Calculated properties

At the HSE06-D3(BJ) level, the band of the antisymmetric deformation of CH3 bonded to N (mixed with the antisymmetric deformation of CH3 bonded to Si; 4 modes per cell) at the reacting site after the step SiMe3(NMe2) → SiMe3* + NMe2* on bare MgO(100) (in-plane cell area of 1.4 nm²) (remark: not checked against measurements; the product may have lower forms) shows an infrared intensity per cell for polarization perpendicular to the surface of 4.2 km/mol.
According to hybrid DFT (HSE06), an aluminum–titanium defect pair (Al_Si–Ti_Hf) in HfSiO4 (I41/amd) (charge 0, spin 1/2, about Cs symmetry, nucleus: Al with 4 O at 1.70 to 1.83 Å, part of the defect, 1.83 Å from the atom with the most spin) (remark: the isotropic part lacks core polarization) has a smallest-magnitude principal value of the ²⁷Al hyperfine tensor of -18.2 MHz, a principal ²⁷Al hyperfine coupling of second-largest magnitude of -22.3 MHz and a largest-magnitude principal value of the ²⁷Al hyperfine tensor of -22.9 MHz.
At the HSE06 ΔSCF level, an added F atom (bonded to 1 Si at 1.68 Å, 1 Hf at 2.35 Å and 1 Zr at 2.37 Å; 0.2 Å into the orthorhombic Hf0.5Zr0.5O2 from the interface) at an O vacancy with added 2 F (charge +2; 0.3 Å into the orthorhombic Hf0.5Zr0.5O2 from the interface) in a stack of orthorhombic Hf0.5Zr0.5O2(100)/amorphous SiO2 stack (remark: atoms' shifts narrowly missed their lab check; one small model of the interface; the alloy is an ordered stand-in; the defect has rebonded away from its first site) shows a core-level F 1s binding energy (from the valence band maximum of orthorhombic Hf0.5Zr0.5O2, calibrated to one measured line) of 685.42 eV.
According to DFT (r2SCAN), magnesium-doped BAs (F-43m) with a dopant concentration of 5.7×10²⁰ atoms/cm³ (1.56% of the boron replaced) (neutral dopants in a periodic supercell, undoped r2SCAN lattice parameters, without SOC) (remark: the same calculation in HSE06 missed its lab check; the mass is rough, as the band is strongly mixed) has a hole effective mass from the plasma frequency of 0.410 m_e and a plasma energy Ep without background dielectric screening of 1.39 eV.
At the RPBE//r2SCAN+rVV10 level, the etch step (*C)3Si• + FNO(g) → (*C)3SiF + NO(g) (the dangling bond taking F from FNO) on H-terminated 4H-SiC(0001) (one H per surface Si atom) (simulation cell of 0.98 nm²) (remark: not checked against measurements; on the hexagonally stacked one of this polytype's two terraces) shows a reaction energy ΔEr (free reactants → free products) of -3.17 eV and an energy required to desorb the volatile reaction product of 0.00 eV.
At the ωB97X-D3(BJ) level, the gas-phase formation of Al(C2H5)I2 and C2H6 from Al(C2H5)2I and HI by protonolysis shows a ΔS‡ (298 K, 1 bar, singlet path, vs. separated reactants) of -149.1 J/(mol K) and a zero-point vibrational energy contribution to the enthalpy of activation from separated reactants along the singlet path of 2.2 kJ mol⁻¹.
According to DFT (r2SCAN), N on O's site next to N on O's site in monoclinic HfO2 (P21/c) (on the O site with 4 Hf neighbours at a mean 2.20 Å and the O site with 4 Hf neighbours at a mean 2.20 Å, net spin 1 μB at charge -1 and 0 μB at charge -2, in a metastable form at charge -2) (remark: one charge is never the lowest (negative U); the pair isn't bound at some charges; such values missed their lab check) has a relaxation energy in charge state -1, from the equilibrium geometry of charge state -2 of 0.85 eV, a SHR in charge state -1, from the geometry of charge state -2 of 25, an effective mode energy in charge state -1, one-dimensional -1/-2 configuration coordinate of 27 meV, a relaxation energy in charge state -2, from the equilibrium geometry of charge state -1 of 1.03 eV, a SHR in charge state -2, from the geometry of charge state -1 of 28 and an effective mode energy in charge state -2, one-dimensional -1/-2 configuration coordinate of 30 meV.
At the binary-encounter-Bethe (BEB) theory on G0W0 levels//ωB97X-D3(BJ) level, gaseous TeMe(OtBu) (name: (tert-butoxo)(methyl)tellurium) (remark: not checked against measurements) shows an incident electron energy at maximum ionization cross section of 69 eV.
At the hybrid DFT (HSE06) level, selenium-site fluorine in Zn4SeS3 (P-43m) (ordered compound, μi set to the pure elements) (remark: not checked against measurements) shows a formation energy for EF in the middle of the band gap of -1.21 eV, a preferred defect charge q with the electron chemical potential at mid-gap of 1 e, a formation energy at the VBM for charge state +1 of -2.73 eV and a formation energy at the VBM for charge state -1 of 2.14 eV.
At the DFT (r2SCAN) level, an interstitial chlorine atom in BN (F-43m) (in the q = +1 charge state) (remark: rough, as a distortion around the defect is nearly unstable) shows a bond-stretching force constant k between Cl and its nearest B neighbor of 40.8 eV/Å² and a force constant k of the Cl–N stretch (2 nearest N atoms) of 15.7 eV/Å².
At the RPBE ΔSCF on r2SCAN+rVV10 geometries level, a Ge atom (bonded to 4 N) of intact adsorbed Ge(NMe2)4 on bare Cu(111) surface (θ = 1.14 nm⁻²) (remark: not checked against measurements; a 3p hole stands in for the 3d one; the hole is probably overscreened in this small cell) shows a core-level Ge 3d5/2 binding-energy shift (relative to Ge bonded to 4 N in gaseous Ge(NMe2)4, after adding the adsorbate-free surface's work function) of 0.57 eV.
According to ωB97M-V/SMD//B3LYP-D4, the third transition state in the aqueous cleavage of the Si-O bond of Si(NH2)(OH)2-OSiH3 (a cluster model of silicon oxynitride) by HF with HCl (3 further explicit waters, etchant at 1 mol/L, its parts already together, associative path; at this point: Si-O breaks) has a Wiberg bond index of the Si–O bond to the leaving group of 0.22, an IAO partial charge of the central Si of 1.94 e and an IAO atomic charge on the departing O atom of -0.86 e.
According to harmonic transition-state theory on r2SCAN+rVV10//rev-vdW-DF2, adsorbed BH3 → adsorbed BH2 + adsorbed H on Ru(10-15) bearing 2.4 Me-amd ligands per nm² (1.69 nm² cell, Me-amd: N,N'-dimethylacetamidinate) (remark: the same calculation in rev-vdW-DF2 missed its lab check on clean surfaces' barriers; any barrier to entering the layer is left out) has a log10 of the unblocked reaction probability per gas-surface encounter at 300 °C (no blocking by the layer) of 0.0.
At the r2SCAN + a Boltzmann size-effect model level, monoclinic CoGe (single-crystalline, (111) top surface, I ∥ [1-10], specularity parameter p = 0 at all surfaces) (remark: not checked against measurements; its bulk resistivity comes from a calculation that missed its lab check) shows a film resistivity ρ at t = 5 nm, T = 295 K of 95.0 uOhm cm, a film resistivity ρ at t = 10 nm, T = 295 K of 70.5 uOhm cm and a film resistivity ρ at t = 20 nm, T = 295 K of 57.5 uOhm cm.
At the PBEsol on r2SCAN geometries level, gallium diffusion by exchange with a vacancy in TiN (Fm-3m) (N sublattice, paired with V_N, rich limits at the elemental references or the onset of spontaneous vacancy formation, other compounds not considered) (remark: the same calculation in r2SCAN missed its lab check; diffusion in real samples may be far faster) shows an activation energy of diffusion with equilibrium vacancies, Ti-rich of 2.77 eV and an activation energy of diffusion with equilibrium vacancies, N-rich of 5.31 eV.
According to B3LYP-D4/C-PCM, the first transition state in the aqueous cleavage of the Ti-N bond of Ti(OH)3-NHTi(OH)3 (a cluster model of the oxidised surface of a nitride of Ti) by H2PO4⁻ (3 further explicit waters, etchant at 1 mol/L, a path on which the metal first binds the new group; at this point: Ti-O forms) has a bond angle between the attacking and departing groups of 76 deg.